clean TiN(100) slab, surface Ti atom (bonded to 5 N, and to Al of the adsorbate; 0.1 Å below the adsorbate-free surface's top heavy atom) beside the adsorbed product of the step AlEt3 → AlEt2* + Et*, coverage 0.86 per nm² / r2SCAN+rVV10 (remark: the product may have lower forms) / shortest bond length Ti-N: 2.03 Å / longest bond length Ti-N: 2.24 Å / bond length Ti-Al (to the adsorbate): 2.70 Å